DFT results

formula & system & theory & remark & ⁶⁷Zn quadrupole coupling constant (C_Q) [MHz] & electric field gradient asymmetry parameter \\
\hline
low-density amorphous InGaZnO$_{4}$ (5.24 g/cm³) & Zn atom (neighbours O at 1.90, 1.98 and 2.06 Å; H at 1.62 Å; nearest metal Zn at 2.77 Å; 1.62 Å from the defect) at an O vacancy holding two H (charge 0; as two H on metals; the missing O was bonded to 2 In and 2 Zn; nearest metals In at 1.9 Å, In at 2.2 Å, Zn at 2.3 Å, Zn at 2.3 Å and Ga at 3.4 Å) & HSE06 on r2SCAN geometries & such values missed their lab check; a learned potential made the glass; the sign means little, as η is near 1 & 25.6 & 0.94 \\